First-principles data

Compound & Space group & System & Theory & Result \\
\hline
C₆H₁₆O₁₄ & #2 & -1.5% biaxial strain in the (001) plane & rVV10 & longest center-to-vertex distance in the H coordination polyhedron 1.016 Å \\
C₂₀H₁₆Br₂ & #2 & +1.6% biaxial strain in the (001) plane & HSE06+D3 & longest center-to-vertex distance in the H coordination polyhedron 1.086 Å; strain perpendicular to the (001) plane -1.235 % \\
C₁₀H₁₀Cl₂HgN₆O₂ & #2 & at 3 GPa & r²SCAN+D3(BJ) & longest center-to-vertex distance in the H coordination polyhedron 1.082 Å; volumetric change -12.17 % \\
C₄H₁₂Ag₂N₄O₈Pt & #14 & at 0.5 GPa & HSE06+D3 & longest center-to-vertex distance in the H coordination polyhedron 1.020 Å; volumetric change -2.981 % \\